Computed values

Formula	Symmetry	Case	Functional	Remark	Result
KBiNb2O6	Fm-3m	-	HSEsol	-	computed band-gap energy 0.00 eV
CuH$_2$N	I-4, tetragonal	P = 2 GPa	PET-OMat-S (machine-learned potential)	-	volume per atom 10.2 A^3/atom
Si3Ge2Sn	P3m1	+0.5% biaxial strain in the (0001) plane	PBEsol	-	ΔE vs. the undeformed cell 0.534 meV per atom; avg. in-plane stress (+ = tension) 0.817 GPa
Ag$_2$InSn	Cmmm, orthorhombic	under biaxial strain of +2% in the (010) plane	PBEsol	doubtful	density of states within about 0.2 eV of the Fermi energy 0.334 states/eV per atom
Pb$_2$SnNb$_3$O$_9$	P-3m1, trigonal	-	RPBE	-	computed band-gap energy 0.00 eV
SnVOF$_5$	C2/m, monoclinic	-	r2SCAN	-	magnetic moment 0.12 μ_B/atom
Cs2SnPCl	#187	-	PET-OMat-S (machine-learned potential)	-	elastic modulus C$_{44}$ 3.35 GPa; isotropic Poisson ratio (VRH) 0.390
CoAgInSb	Pmn21	-	MACE-MPA-0 (machine-learned potential)	-	volume per atom 20.2 A^3/atom